Computed values

[HSE] C (Fd-3m), vanadium (V, which isn't a vacancy) on C's site, charge -1, spin 1, about Td symmetry, nucleus: C with 3 C at 1.49 Å and 1 V at 1.82 Å, 1.82 Å from the atom with the most spin, mean of 4 alike: ¹³C Fermi contact term a = -14.0 MHz, ¹³C anisotropic hyperfine parameter b (A∥ = a + 2b) = 0.54 MHz, integrated spin magnetization in the atom's Voronoi volume = 0.010 electrons, s-orbital spin population in the atom's PAW sphere = -0.005 electrons, l = 1 component of the spin population in the atom's PAW sphere = -0.030 electrons
[DD-PBE0 on HSE06 geometries] 4H-SiC (P6₃mc), boron-for-carbon substitution paired with a beryllium-for-silicon substitution (B_C–Be_Si), 4H polytype, charge -2, spin 1/2, on the hexagonal site of Si and the quasi-cubic site of C, about Cs symmetry, nucleus: C with 4 Si at 1.87 to 1.91 Å, 3.07 Å from the atom with the most spin, mean of 2 alike: ¹³C Fermi contact term a = 15.3 MHz, ¹³C anisotropic hyperfine parameter b (A∥ = a + 2b) = 3.99 MHz, integrated spin magnetization in the atom's Voronoi volume = 0.037 electrons